Compound  Space group  System  Theory  Remark  Result
FeCa<sub>2</sub>N<sub>2</sub>  C2/m  (001) slab, slab thickness = 22.5 Å  DFT-HSE06  not the ground state; doubtful: it includes the strain energy of another functional's geometry  surface energy per unit area 1.3 J/m^2
Fe<sub>3</sub>Ti<sub>2</sub>Sb<sub>2</sub>  R3m  Se dopant on a Sb site (13-fold site), 1 of 8 replaced  DFT-PBEsol  doubtful  substitution energy E<sub>sub</sub> 0.8 eV
AlGa<sub>3</sub>La<sub>3</sub>  P-1  Gd dopant on a La site (next to 4 Al and 7 Ga), 1 of 12 replaced  DFT-r2SCAN  doubtful  substitution energy E<sub>sub</sub> -0.2 eV
Ta<sub>2</sub>MgSe<sub>4</sub>  Pnnm  -  SOGGA  -  electron effective mass 0.48 mₑ
Ag<sub>2</sub>GeS<sub>2</sub>Te  Imm2  (010) slab, slab thickness = 5.9 Å  HISS  -  theoretical smallest direct gap 1.612 eV
Zn<sub>3</sub>TeSe<sub>2</sub>  I2<sub>1</sub>2<sub>1</sub>2<sub>1</sub>  -  PBEsol+D3  -  cell volume per atom 22 Å³/atom
Li4Ca3Si2N6  C2/m  neutral Li-on-Ca antisite (8-fold site), 30-atom cell  optB86b-vdW  -  theoretical max. energy gap near E<sub>F</sub> 2.682 eV; theoretical HOMO-LUMO energy gap ΔE<sub>HL</sub> 0.000 eV
Ag6Zn6Sn  C2/m  Ga substituting for Zn (site 1 of 2), 1 in 12  r²SCAN+SOC  -  electronic DOS in a window of about ±0.4 eV centered on the Fermi energy 0.237 states/eV per atom
TiHfAsP  P6<sub>3</sub>mc  Se dopant on a P site, 1 of 8 replaced  DFT-HSE06  -  electronic DOS in a window of about ±0.4 eV centered on the Fermi energy 0.256 states/eV per atom
Cd2Hg2Se3Te  P3m1  neutral Hg vacancy (next to 4 Se), 32-atom cell  DFT-PBEsol  -  theoretical HOMO-LUMO energy gap ΔE<sub>HL</sub> 0.000 eV
GeC<sub>2</sub>Sn<sub>3</sub>Si<sub>2</sub>  P1  -  DFT-r2SCAN  -  theoretical E<sub>g</sub> 0.6 eV
MnSrGe  P4/nmm  (100) slab, slab thickness = 7.9 Å  DFT-PBEsol  -  vacuum work function 2.9 eV